Relaxed structures from a DFT study of Sn on P's site in GaAl3P4 (P-43m)

They can include metastable forms and reference structures, such as a clean host or a free molecule. Learned potentials proposed many of the starting structures, and made any amorphous part.

A periodic cell (Al36Ga12P47Sn, charge +2, atomic moments summing to 1.6 μB), relaxed in r2SCAN:
96
Lattice="5.4726 10.9453 5.4726 5.4726 5.4726 -10.9453 -5.4726 10.9453 -5.4726" pbc="T T T"
P 1.334 15.025 -12.279
Al 2.749 13.668 -10.92
Ga 0.004 16.434 -10.902
Al 2.733 19.149 -10.909
P 4.076 9.616 -9.599
P 1.36 12.309 -9.586
P -1.375 15.048 -9.574
P 4.109 15.053 -9.577
P 1.373 17.788 -9.553
P 4.105 20.525 -9.574
Al -0.006 8.213 -8.208
Al 2.711 10.973 -8.194
Al 0.029 13.705 -8.235
Al 5.469 13.687 -8.199
Al 2.749 16.416 -8.2
Al 5.47 19.155 -8.207
Al 2.738 21.883 -8.201
Al 8.205 21.882 -8.21
Al 5.473 24.598 -8.215
Al 5.271 8.417 -7.997
P -1.333 12.294 -6.882
P 4.064 6.819 -6.803
P 1.37 9.577 -6.847
P 6.863 9.617 -6.798
P 4.1 12.318 -6.841
P 1.375 15.051 -6.843
P 6.84 15.057 -6.842
P 4.107 17.792 -6.844
P 1.369 20.523 -6.838
P 6.837 20.527 -6.842
P 4.096 23.265 -6.844
Al -2.526 13.89 -5.673
Al 2.736 2.74 -5.476
Ga 0.04 10.962 -5.469
Al 2.745 13.693 -5.472
Al 8.175 13.661 -5.486
Ga 5.463 16.417 -5.475
Ga 0.042 16.455 -5.489
Al 2.746 19.162 -5.483
Al 8.176 19.154 -5.466
Ga 5.461 21.888 -5.481
Al 2.71 8.232 -5.445
Ga 5.454 10.982 -5.432
P 1.36 6.836 -4.111
P -1.336 9.553 -4.137
P 4.103 9.578 -4.098
Sn -4.115 12.328 -4.115
P 1.391 12.316 -4.102
P 6.842 12.321 -4.079
P 9.54 15.023 -4.082
P -1.325 15.09 -4.082
P 4.107 15.051 -4.104
P 1.395 17.795 -4.101
P 6.828 17.792 -4.106
P 4.107 20.52 -4.107
Al 2.753 5.501 -2.761
Al -0.014 19.134 -2.769
Al 2.731 21.898 -2.778
Al 0.024 8.195 -2.724
Al 5.475 8.22 -2.728
Al 2.745 10.943 -2.725
Al 0.037 13.678 -2.74
Al 5.462 13.689 -2.727
Al 2.745 16.411 -2.734
Al 8.167 16.424 -2.739
Al -2.526 10.74 -2.525
P 1.346 4.144 -1.398
P -1.378 6.849 -1.377
P 4.107 6.844 -1.372
P 1.369 9.58 -1.364
P 4.099 12.319 -1.368
P 6.838 15.046 -1.365
P 1.373 15.053 -1.367
P -1.367 17.797 -1.367
P 4.101 17.793 -1.373
P 1.39 20.497 -1.405
P -1.338 12.341 -1.339
Ga 0.009 5.518 0.008
Al 2.747 8.214 -0.004
Ga 0.033 10.941 0.033
Ga 5.468 10.944 -0.011
Al 2.738 13.682 -0.002
Ga -0.005 16.41 -0.004
Ga 5.464 16.414 -0.01
Al 2.728 19.125 0.002
P 1.376 6.863 1.375
P 4.103 9.584 1.368
P 1.374 12.328 1.374
P 6.836 12.318 1.354
P 4.101 15.055 1.366
P 1.366 17.778 1.367
Al 2.734 5.501 2.734
Al 2.714 10.938 2.714
Al 5.479 13.682 2.703
P 4.073 12.344 4.073
Ga 5.277 10.755 5.279

A periodic cell (Al18Ga6P23Sn, charge +3, net moment 2 μB), relaxed in HSE06:
48
Lattice="-5.4726 -5.4726 5.4726 -5.4726 5.4726 5.4726 -5.4726 0 -10.9453" pbc="T T T"
P -6.866 -1.39 -9.527
P -6.898 1.322 -6.805
Al -7.945 -2.465 -5.789
Ga -5.416 0.045 -5.467
Al -8.242 2.702 -5.433
P -6.806 -1.353 -4.084
P -9.578 1.336 -4.11
Sn -9.208 -3.774 -3.72
Al -10.902 2.702 -2.774
Al -8.196 0.028 -2.745
Al -2.739 -0.025 -2.749
Al -5.432 2.688 -2.721
Al -11.284 -2.467 -2.483
P -6.828 -4.078 -1.375
P -15 -1.379 -1.384
P -9.536 -1.37 -1.371
P -4.096 -1.371 -1.373
P -12.272 1.33 -1.421
P -6.837 1.362 -1.375
P -9.611 4.035 -1.314
Al -8.198 -2.746 0.028
Ga -10.921 0.035 0.034
Ga -5.484 -0.019 -0.021
Al -8.183 2.687 0.033
P -12.243 -1.442 1.32
P -4.138 1.374 1.336
P -9.542 -4.108 1.376
P -6.848 -1.366 1.359
P -9.546 1.347 1.391
P -6.844 4.097 1.369
Al -5.484 -2.732 2.692
Al -2.787 0.046 2.687
Al -10.892 2.726 2.725
Al -5.487 2.718 2.715
Al -8.188 -0.017 2.75
Al -13.394 -0.359 3.006
P -4.151 -1.329 4.049
P -6.86 -4.06 4.09
P -9.574 -1.374 4.085
P -6.842 1.378 4.1
Ga -5.782 5.17 5.172
Al -8.262 -2.738 5.475
Ga -10.918 -0.05 5.489
Ga -5.483 0.029 5.462
Al -8.226 2.718 5.451
P -6.909 -1.318 6.796
P -9.611 1.389 6.814
Al -8.258 0.057 8.166

A periodic cell (Al18Ga6P23Sn, charge +2, net moment 3 μB), relaxed in HSE06:
48
Lattice="-5.4726 -5.4726 5.4726 -5.4726 5.4726 5.4726 -5.4726 0 -10.9453" pbc="T T T"
P -6.871 1.343 -6.812
Al -7.97 -2.496 -5.701
Ga -5.429 0.034 -5.458
Al -8.229 2.722 -5.445
Sn -9.572 -4.116 -4.106
P -6.797 -1.335 -4.073
P -9.571 1.358 -4.102
Al -2.752 -0.025 -2.759
Al -10.914 2.724 -2.761
Al -8.198 0.027 -2.736
Al -5.437 2.709 -2.718
Al -11.168 -2.497 -2.504
P -4.1 -1.366 -1.368
P -12.272 1.344 -1.394
P -6.835 1.372 -1.37
P -6.795 -4.078 -1.329
P -9.535 -1.333 -1.334
P -9.592 4.064 -1.33
Al -8.193 -2.735 0.024
Ga -10.909 0.036 0.044
Ga -5.476 -0.009 -0.011
Al -8.181 2.709 0.029
P -12.263 -1.41 1.345
P -4.111 1.371 1.343
P -9.551 -4.095 1.369
P -6.837 -1.361 1.369
P -9.547 1.369 1.398
P -6.833 4.106 1.369
Al -5.477 -2.733 2.711
Al -8.191 -0.01 2.75
Al -2.756 0.033 2.699
Al -10.908 2.732 2.74
Al -5.49 2.705 2.707
Al -13.435 -0.23 2.972
P -6.877 -4.081 4.062
P -9.567 -1.369 4.099
P -4.128 -1.335 4.069
P -6.84 1.371 4.107
P -4.074 4.06 4.061
Ga -5.697 5.246 5.243
Al -8.233 -2.739 5.468
Ga -10.909 -0.022 5.497
Ga -5.471 0.028 5.472
Al -8.234 2.712 5.453
P -6.875 -1.335 6.815
P -9.584 1.378 6.848
P -6.883 4.061 6.868
Al -8.232 0.032 8.197

A periodic cell (Al18Ga6P23Sn, charge +1, net moment 2 μB), relaxed in HSE06 with forces of up to 0.10 eV/Å left:
48
Lattice="-5.4726 -5.4726 5.4726 -5.4726 5.4726 5.4726 -5.4726 0 -10.9453" pbc="T T T"
P -6.922 1.347 -6.792
Al -7.966 -2.613 -5.619
Ga -10.948 0.002 -5.463
Ga -5.43 0.047 -5.486
Al -8.244 2.735 -5.443
Sn -9.574 -4.058 -4.12
P -6.762 -1.321 -4.102
P -9.572 1.357 -4.106
Al -8.199 -0.001 -2.757
Al -2.753 -0.016 -2.764
Al -10.906 2.736 -2.774
Al -5.44 2.703 -2.735
Al -11.182 -2.615 -2.596
P -9.561 -1.38 -1.389
P -4.093 -1.367 -1.368
P -12.23 1.349 -1.426
P -6.843 1.363 -1.382
P -9.567 4.105 -1.378
P -6.779 -4.074 -1.335
Al -8.193 -2.727 -0.001
Ga -10.898 0.011 0
Ga -5.476 -0.001 -0.01
Al -8.195 2.724 -0.001
P -12.243 -1.419 1.331
P -9.542 -4.092 1.352
P -6.841 -1.358 1.366
P -1.444 -1.423 1.403
P -9.554 1.37 1.373
P -4.119 1.372 1.361
P -6.842 4.095 1.368
Al -5.485 -2.729 2.731
Al -8.201 -0.001 2.739
Al -2.781 0.009 2.731
Al -10.906 2.744 2.728
Al -5.485 2.725 2.731
Al -13.433 -0.155 2.876
P -6.907 -4.073 4.064
P -9.583 -1.364 4.092
P -4.114 -1.379 4.111
P -6.84 1.364 4.108
P -4.108 4.107 4.106
Ga -5.719 5.322 5.337
Al -8.25 -2.726 5.473
Ga -10.924 -0.018 5.499
Al -8.24 2.701 5.464
P -6.915 -1.322 6.828
P -9.601 1.379 6.856
Al -8.24 0.044 8.217

A periodic cell (Al18Ga6P23Sn, charge -1), relaxed in HSE06 with forces of up to 0.13 eV/Å left:
48
Lattice="-5.4726 -5.4726 5.4726 -5.4726 5.4726 5.4726 -5.4726 0 -10.9453" pbc="T T T"
P -6.88 1.38 -6.823
Al -8.123 -2.628 -5.574
Ga -10.939 -0.005 -5.473
Ga -5.447 0.032 -5.498
Al -8.224 2.735 -5.463
Sn -9.554 -4.085 -4.086
P -6.798 -1.317 -4.118
P -9.575 1.37 -4.109
Al -2.746 -0.012 -2.766
Al -10.932 2.734 -2.759
Al -5.491 -2.734 -2.737
Al -11.036 -2.628 -2.651
Al -8.216 -0.004 -2.748
Al -5.442 2.704 -2.745
P -4.106 -1.38 -1.382
P -12.275 1.38 -1.398
P -6.843 1.36 -1.378
P -9.585 -1.314 -1.325
P -9.568 4.047 -1.328
Al -8.205 -2.726 -0.015
Ga -10.949 0.034 0.04
Ga -5.469 -0.009 -0.019
Al -8.214 2.698 0.024
P -9.547 -4.103 1.347
P -4.098 1.372 1.32
P -12.27 -1.42 1.377
P -6.844 -1.361 1.362
P -9.574 1.369 1.416
P -6.841 4.078 1.368
Al -5.483 -2.724 2.74
Al -8.207 -0.01 2.749
Al -2.726 0.03 2.688
Al -5.464 2.7 2.709
Al -13.59 -0.105 2.83
P -4.097 -1.311 4.041
P -6.881 -4.111 4.05
P -9.572 -1.378 4.104
P -12.276 1.357 4.147
P -6.844 1.364 4.102
P -4.11 4.052 4.055
Ga -5.535 5.401 5.395
Al -8.191 -2.733 5.458
Ga -10.927 -0.008 5.503
Al -8.234 2.711 5.475
P -6.893 -1.315 6.843
P -6.88 4.059 6.825
P -9.594 1.375 6.863
Al -8.231 0.029 8.23

A periodic cell (Al18Ga6P23Sn, net moment 1 μB), relaxed in HSE06 with forces of up to 0.13 eV/Å left:
48
Lattice="-5.4726 -5.4726 5.4726 -5.4726 5.4726 5.4726 -5.4726 0 -10.9453" pbc="T T T"
P -9.58 -1.386 -6.829
P -6.907 1.365 -6.812
Al -7.999 -2.637 -5.571
Ga -10.95 -0.008 -5.457
Ga -5.446 0.05 -5.501
Al -8.248 2.732 -5.464
Sn -9.658 -4.091 -4.105
P -6.771 -1.312 -4.095
P -9.577 1.361 -4.102
Al -2.743 -0.016 -2.766
Al -10.932 2.74 -2.777
Al -5.449 -2.722 -2.729
Al -8.211 0.003 -2.741
Al -5.439 2.705 -2.74
Al -11.088 -2.594 -2.597
P -4.092 -1.369 -1.371
P -12.251 1.351 -1.41
P -6.842 1.368 -1.382
P -9.573 4.115 -1.396
P -9.57 -1.318 -1.323
Al -8.201 -2.721 0.001
Ga -10.91 0.038 0.036
Ga -5.475 -0.01 -0.018
Al -8.209 2.734 -0.014
P -12.253 -1.424 1.338
P -4.105 1.347 1.342
P -9.546 -4.104 1.351
P -6.837 -1.361 1.371
P -9.554 1.394 1.395
P -6.844 4.08 1.359
Al -5.493 -2.74 2.744
Al -8.203 -0.004 2.743
Al -2.753 -0.007 2.722
Al -5.476 2.692 2.704
Al -13.462 -0.102 2.829
P -4.118 4.047 4.047
P -6.895 -4.109 4.06
P -9.572 -1.375 4.1
P -6.838 1.355 4.105
P -12.252 1.39 4.151
Ga -5.584 5.353 5.357
Al -8.213 -2.743 5.471
Ga -10.922 -0.02 5.503
Al -8.233 2.702 5.466
P -6.907 -1.321 6.847
P -6.901 4.052 6.837
P -9.599 1.383 6.856
Al -8.251 0.027 8.219

A periodic cell (Al18Ga6P23Sn, charge +3), relaxed in HSE06 with forces of up to 0.14 eV/Å left:
48
Lattice="-5.4726 -5.4726 5.4726 -5.4726 5.4726 5.4726 -5.4726 0 -10.9453" pbc="T T T"
P -6.952 1.326 -6.771
Al -7.936 -2.604 -5.696
Ga -5.43 0.096 -5.472
Al -8.279 2.712 -5.441
P -6.779 -1.294 -4.122
P -9.589 1.34 -4.118
Sn -9.059 -3.681 -3.564
Al -5.423 -2.685 -2.787
Al -8.197 0.042 -2.756
Al -2.757 -0.009 -2.759
Al -10.915 2.705 -2.801
Al -5.435 2.689 -2.754
Al -11.21 -2.613 -2.48
P -6.948 -4.008 -1.492
P -12.258 1.329 -1.473
P -4.102 -1.361 -1.37
P -9.573 -1.316 -1.363
P -6.841 1.382 -1.381
P -9.64 4.058 -1.327
Al -8.232 -2.673 0.026
Ga -5.478 0.004 -0.017
Ga -10.93 0.08 0.014
Al -8.219 2.683 0.028
P -9.531 -4.084 1.35
P -12.263 -1.416 1.298
P -4.123 1.369 1.347
P -6.831 -1.355 1.36
P -1.407 -1.384 1.4
P -9.568 1.357 1.401
P -6.869 4.101 1.351
Al -5.475 -2.73 2.708
Al -8.186 -0.006 2.743
Al -2.799 0.015 2.717
Al -5.486 2.713 2.707
Al -13.249 -0.541 3.163
P -6.881 -4.062 4.069
P -9.581 -1.375 4.067
P -4.112 -1.393 4.095
P -6.833 1.363 4.105
Ga -5.8 5.183 5.161
Al -8.225 2.716 5.443
Al -8.251 -2.737 5.484
Ga -10.92 -0.064 5.483
Ga -5.473 -0.014 5.464
P -6.862 -1.379 6.824
P -9.621 1.386 6.8
Al -8.243 0.021 8.138
P -9.555 -1.368 9.546

A periodic cell (Al18Ga6P23Sn, charge +2, net moment 1 μB), relaxed in HSE06:
48
Lattice="-5.4726 -5.4726 5.4726 -5.4726 5.4726 5.4726 -5.4726 0 -10.9453" pbc="T T T"
P -6.878 -1.391 -9.51
P -6.941 1.333 -6.755
Al -7.941 -2.599 -5.711
Ga -10.948 0.003 -5.465
Ga -5.425 0.045 -5.464
Al -8.245 2.718 -5.408
P -6.788 -1.345 -4.105
P -9.569 1.333 -4.1
Sn -9.406 -3.873 -3.911
Al -2.745 -0.02 -2.753
Al -10.872 2.72 -2.77
Al -8.194 -0.004 -2.744
Al -5.426 2.692 -2.724
Al -11.246 -2.61 -2.56
P -12.21 1.33 -1.455
P -6.814 -4.072 -1.366
P -15.008 -1.352 -1.36
P -9.566 -1.389 -1.395
P -4.094 -1.364 -1.361
P -6.838 1.363 -1.379
P -9.576 4.082 -1.341
Al -8.2 -2.725 0.001
Ga -10.889 0.016 0.008
Ga -5.482 -0.003 -0.007
Al -8.182 2.709 0.02
P -12.219 -1.439 1.322
P -9.53 -4.094 1.364
P -6.847 -1.36 1.366
P -9.551 1.367 1.384
P -4.123 1.377 1.357
P -6.833 4.104 1.375
Al -5.475 -2.713 2.712
Al -8.193 0.002 2.746
Al -2.789 0.038 2.735
Al -10.903 2.744 2.726
Al -5.484 2.724 2.73
Al -13.409 -0.267 2.917
P -6.872 -4.048 4.092
P -9.573 -1.365 4.09
P -4.116 -1.366 4.093
P -6.834 1.373 4.115
Ga -5.805 5.185 5.195
Al -8.257 -2.714 5.491
Ga -10.926 -0.022 5.481
Al -8.229 2.715 5.463
P -6.917 -1.312 6.828
P -9.613 1.392 6.835
Al -8.239 0.069 8.183

A periodic cell (Al18Ga6P23Sn, charge +3, net moment 2 μB), relaxed in DD-RSH-CAM:
48
Lattice="-5.4726 -5.4726 5.4726 -5.4726 5.4726 5.4726 -5.4726 0 -10.9453" pbc="T T T"
P -6.868 -1.391 -9.522
P -6.904 1.323 -6.805
Al -7.947 -2.467 -5.793
Ga -5.417 0.044 -5.467
Al -8.243 2.702 -5.432
P -6.812 -1.359 -4.081
P -9.575 1.338 -4.108
Sn -9.206 -3.77 -3.718
Al -10.901 2.702 -2.775
Al -8.196 0.028 -2.746
Al -2.736 -0.023 -2.746
Al -5.431 2.686 -2.721
Al -11.289 -2.469 -2.484
P -6.834 -4.075 -1.382
P -14.994 -1.379 -1.385
P -9.532 -1.377 -1.378
P -4.092 -1.374 -1.376
P -12.272 1.331 -1.427
P -6.839 1.364 -1.377
P -9.61 4.029 -1.313
Al -8.199 -2.747 0.029
Ga -10.92 0.034 0.032
Ga -5.483 -0.02 -0.021
Al -8.182 2.686 0.034
P -12.242 -1.448 1.322
P -4.137 1.379 1.338
P -9.538 -4.108 1.38
P -6.851 -1.368 1.362
P -9.542 1.347 1.395
P -6.847 4.095 1.372
Al -5.485 -2.732 2.692
Al -2.787 0.048 2.685
Al -10.891 2.725 2.724
Al -5.485 2.721 2.717
Al -8.188 -0.018 2.752
Al -13.396 -0.364 3.003
P -4.149 -1.329 4.044
P -6.86 -4.054 4.089
P -9.572 -1.377 4.083
P -6.845 1.381 4.097
Ga -5.773 5.178 5.181
Al -8.262 -2.738 5.475
Ga -10.921 -0.049 5.488
Ga -5.484 0.029 5.462
Al -8.223 2.72 5.453
P -6.914 -1.317 6.798
P -9.61 1.394 6.815
Al -8.26 0.059 8.165

A periodic cell (Al18Ga6P23Sn, charge +2, net moment 3 μB), relaxed in DD-RSH-CAM:
48
Lattice="-5.4726 -5.4726 5.4726 -5.4726 5.4726 5.4726 -5.4726 0 -10.9453" pbc="T T T"
P -6.876 1.344 -6.812
Al -7.969 -2.495 -5.706
Ga -5.43 0.034 -5.457
Al -8.23 2.722 -5.444
Sn -9.565 -4.109 -4.099
P -6.801 -1.339 -4.07
P -9.569 1.36 -4.099
Al -2.75 -0.024 -2.758
Al -10.913 2.724 -2.762
Al -8.198 0.027 -2.737
Al -5.436 2.708 -2.718
Al -11.173 -2.496 -2.503
P -4.097 -1.369 -1.37
P -12.272 1.346 -1.399
P -6.837 1.374 -1.372
P -6.8 -4.075 -1.334
P -9.532 -1.338 -1.338
P -9.591 4.059 -1.329
Al -8.193 -2.736 0.025
Ga -10.909 0.035 0.044
Ga -5.476 -0.009 -0.011
Al -8.181 2.708 0.03
P -12.263 -1.415 1.346
P -4.11 1.375 1.345
P -9.548 -4.094 1.372
P -6.84 -1.364 1.372
P -9.544 1.371 1.402
P -6.836 4.103 1.371
Al -5.477 -2.733 2.711
Al -2.756 0.035 2.697
Al -10.908 2.731 2.739
Al -5.49 2.706 2.707
Al -8.191 -0.011 2.751
Al -13.434 -0.234 2.973
P -6.88 -4.077 4.06
P -9.565 -1.372 4.097
P -4.127 -1.335 4.064
P -6.842 1.374 4.104
P -4.07 4.057 4.058
Ga -5.695 5.248 5.245
Al -8.233 -2.739 5.468
Ga -10.911 -0.021 5.496
Ga -5.471 0.028 5.472
Al -8.233 2.712 5.454
P -6.88 -1.335 6.817
P -9.583 1.382 6.85
P -6.885 4.059 6.872
Al -8.234 0.034 8.197

A periodic cell (Al18Ga6P23Sn, charge +1, net moment 2 μB), relaxed in DD-RSH-CAM with forces of up to 0.12 eV/Å left:
48
Lattice="-5.4726 -5.4726 5.4726 -5.4726 5.4726 5.4726 -5.4726 0 -10.9453" pbc="T T T"
P -6.929 1.35 -6.791
Al -7.963 -2.611 -5.628
Ga -10.949 0.001 -5.462
Ga -5.431 0.048 -5.486
Al -8.246 2.736 -5.441
Sn -9.571 -4.052 -4.111
P -6.766 -1.324 -4.1
P -9.57 1.358 -4.103
Al -8.199 -0.002 -2.756
Al -2.751 -0.017 -2.763
Al -10.904 2.736 -2.775
Al -5.439 2.7 -2.735
Al -11.189 -2.614 -2.593
P -9.559 -1.383 -1.392
P -4.09 -1.369 -1.37
P -12.228 1.35 -1.433
P -6.846 1.365 -1.385
P -9.565 4.1 -1.377
P -6.783 -4.071 -1.34
Al -8.194 -2.727 -0.001
Ga -10.897 0.011 0.001
Ga -5.476 -0.001 -0.01
Al -8.195 2.722 0
P -12.242 -1.425 1.332
P -9.538 -4.09 1.355
P -6.844 -1.36 1.368
P -1.446 -1.425 1.407
P -9.552 1.373 1.377
P -4.116 1.375 1.363
P -6.845 4.092 1.37
Al -5.486 -2.727 2.73
Al -8.2 -0.001 2.74
Al -2.781 0.011 2.73
Al -10.906 2.745 2.728
Al -5.485 2.725 2.731
Al -13.431 -0.163 2.879
P -6.909 -4.069 4.062
P -9.581 -1.366 4.089
P -4.112 -1.379 4.106
P -6.842 1.366 4.105
P -4.103 4.103 4.1
Ga -5.718 5.319 5.333
Al -8.249 -2.725 5.473
Ga -10.925 -0.017 5.498
Al -8.239 2.702 5.464
P -6.921 -1.322 6.832
P -9.6 1.384 6.857
Al -8.242 0.047 8.216

A periodic cell (Al18Ga6P23Sn, charge -1), relaxed in DD-RSH-CAM with forces of up to 0.15 eV/Å left:
48
Lattice="-5.4726 -5.4726 5.4726 -5.4726 5.4726 5.4726 -5.4726 0 -10.9453" pbc="T T T"
P -6.889 1.383 -6.829
Al -8.117 -2.619 -5.589
Ga -10.939 -0.004 -5.473
Ga -5.445 0.036 -5.501
Al -8.225 2.735 -5.463
Sn -9.552 -4.083 -4.087
P -6.802 -1.32 -4.118
P -9.568 1.371 -4.102
Al -2.741 -0.014 -2.768
Al -10.934 2.734 -2.762
Al -5.496 -2.731 -2.735
Al -8.213 -0.005 -2.745
Al -5.437 2.703 -2.745
Al -11.045 -2.62 -2.645
P -4.098 -1.385 -1.389
P -12.276 1.381 -1.403
P -6.846 1.368 -1.382
P -9.582 -1.317 -1.328
P -9.57 4.034 -1.328
Al -8.201 -2.724 -0.017
Ga -10.948 0.035 0.045
Ga -5.47 -0.012 -0.024
Al -8.215 2.694 0.027
P -9.537 -4.099 1.35
P -4.096 1.376 1.318
P -12.273 -1.428 1.38
P -6.85 -1.362 1.367
P -9.571 1.374 1.429
P -6.843 4.068 1.372
Al -5.489 -2.723 2.742
Al -2.727 0.033 2.681
Al -5.462 2.697 2.708
Al -13.587 -0.119 2.839
Al -8.209 -0.012 2.753
P -4.096 -1.309 4.031
P -6.885 -4.109 4.052
P -9.572 -1.381 4.103
P -12.281 1.358 4.141
P -6.848 1.369 4.096
P -4.106 4.047 4.051
Ga -5.526 5.405 5.401
Al -8.191 -2.731 5.457
Ga -10.927 -0.007 5.508
Al -8.235 2.709 5.473
P -6.899 -1.317 6.846
P -6.884 4.055 6.826
P -9.59 1.384 6.873
Al -8.233 0.03 8.231

A periodic cell (Al18Ga6P23Sn, net moment 1 μB), relaxed in DD-RSH-CAM with forces of up to 0.16 eV/Å left:
48
Lattice="-5.4726 -5.4726 5.4726 -5.4726 5.4726 5.4726 -5.4726 0 -10.9453" pbc="T T T"
P -9.577 -1.385 -6.833
P -6.912 1.368 -6.813
Al -7.994 -2.632 -5.577
Ga -10.95 -0.009 -5.457
Ga -5.445 0.051 -5.502
Al -8.249 2.732 -5.463
Sn -9.655 -4.091 -4.105
P -6.772 -1.313 -4.092
P -9.574 1.363 -4.099
Al -2.742 -0.016 -2.766
Al -10.93 2.74 -2.778
Al -5.449 -2.721 -2.729
Al -8.211 0.003 -2.741
Al -5.437 2.704 -2.74
Al -11.093 -2.589 -2.591
P -4.089 -1.371 -1.373
P -12.252 1.353 -1.415
P -6.844 1.37 -1.385
P -9.571 4.11 -1.395
P -6.782 -4.079 -1.323
P -9.568 -1.319 -1.323
Al -8.201 -2.72 0.002
Ga -10.911 0.039 0.038
Ga -5.475 -0.01 -0.018
Al -8.208 2.732 -0.013
P -12.253 -1.429 1.34
P -4.103 1.35 1.343
P -9.542 -4.102 1.354
P -6.84 -1.362 1.373
P -9.551 1.396 1.4
P -6.846 4.077 1.362
Al -5.493 -2.739 2.744
Al -8.202 -0.004 2.743
Al -2.753 -0.005 2.72
Al -5.477 2.691 2.703
Al -13.457 -0.109 2.834
P -4.115 4.042 4.043
P -6.899 -4.105 4.056
P -9.569 -1.378 4.097
P -6.84 1.357 4.103
Ga -5.588 5.348 5.352
Al -8.214 -2.742 5.471
Ga -10.922 -0.021 5.503
Al -8.233 2.702 5.466
P -6.911 -1.322 6.849
P -6.905 4.048 6.841
P -9.598 1.387 6.858
Al -8.253 0.029 8.219

A periodic cell (Al18Ga6P23Sn, charge +3), relaxed in DD-RSH-CAM with forces of up to 0.13 eV/Å left:
48
Lattice="-5.4726 -5.4726 5.4726 -5.4726 5.4726 5.4726 -5.4726 0 -10.9453" pbc="T T T"
P -6.961 1.328 -6.771
Al -7.933 -2.607 -5.699
Ga -5.429 0.094 -5.472
Al -8.279 2.714 -5.439
P -6.783 -1.304 -4.118
P -9.585 1.344 -4.114
Sn -9.082 -3.699 -3.583
Al -8.197 0.037 -2.759
Al -2.754 -0.011 -2.757
Al -10.912 2.707 -2.801
Al -5.432 2.687 -2.754
Al -11.221 -2.617 -2.486
P -6.944 -4.008 -1.491
P -12.256 1.331 -1.48
P -4.098 -1.364 -1.372
P -9.567 -1.331 -1.376
P -6.846 1.385 -1.387
P -9.633 4.059 -1.337
Al -8.23 -2.678 0.024
Ga -5.479 0.007 -0.016
Ga -10.925 0.075 0.007
Al -8.215 2.686 0.026
P -12.258 -1.425 1.297
P -9.524 -4.083 1.355
P -6.837 -1.358 1.363
P -1.411 -1.386 1.41
P -9.562 1.361 1.4
P -4.121 1.373 1.356
P -6.869 4.098 1.356
Al -5.479 -2.729 2.709
Al -8.186 -0.003 2.743
Al -2.802 0.013 2.722
Al -5.486 2.718 2.712
Al -10.893 2.784 2.686
Al -13.24 -0.537 3.154
P -6.887 -4.053 4.069
P -9.579 -1.376 4.063
P -4.113 -1.401 4.096
P -6.837 1.369 4.103
Ga -5.794 5.197 5.176
Al -8.224 2.719 5.445
Al -8.256 -2.734 5.484
Ga -10.92 -0.06 5.484
Ga -5.475 -0.013 5.467
P -6.873 -1.378 6.827
P -9.617 1.393 6.806
Al -8.245 0.025 8.141
P -9.55 -1.364 9.549

A periodic cell (Al18Ga6P23Sn, charge +2, net moment 1 μB), relaxed in DD-RSH-CAM with forces of up to 0.11 eV/Å left:
48
Lattice="-5.4726 -5.4726 5.4726 -5.4726 5.4726 5.4726 -5.4726 0 -10.9453" pbc="T T T"
P -6.881 -1.393 -9.505
P -6.948 1.334 -6.754
Al -7.94 -2.598 -5.717
Ga -10.948 0.003 -5.465
Ga -5.425 0.046 -5.464
Al -8.247 2.719 -5.407
P -6.792 -1.348 -4.102
P -9.567 1.334 -4.097
Sn -9.403 -3.874 -3.909
Al -2.742 -0.018 -2.751
Al -10.87 2.721 -2.772
Al -8.194 -0.004 -2.745
Al -5.425 2.689 -2.724
Al -11.255 -2.61 -2.559
P -12.209 1.332 -1.461
P -6.819 -4.068 -1.372
P -15.002 -1.353 -1.362
P -9.563 -1.396 -1.401
P -4.09 -1.366 -1.364
P -6.841 1.364 -1.381
P -9.575 4.076 -1.339
Al -8.2 -2.726 0.001
Ga -10.888 0.015 0.006
Ga -5.482 -0.003 -0.007
Al -8.181 2.707 0.022
P -12.218 -1.445 1.324
P -9.526 -4.093 1.367
P -6.85 -1.362 1.368
P -9.549 1.367 1.388
P -4.121 1.382 1.359
P -6.835 4.102 1.378
Al -5.475 -2.712 2.712
Al -8.193 0.002 2.747
Al -2.789 0.04 2.733
Al -10.903 2.744 2.725
Al -5.483 2.726 2.732
Al -13.409 -0.273 2.918
P -6.873 -4.042 4.09
P -9.571 -1.367 4.087
P -4.114 -1.366 4.088
P -6.836 1.376 4.112
Ga -5.801 5.19 5.2
Al -8.257 -2.713 5.49
Ga -10.928 -0.022 5.48
Al -8.226 2.717 5.465
P -6.923 -1.312 6.83
P -9.613 1.397 6.835
Al -8.241 0.071 8.182
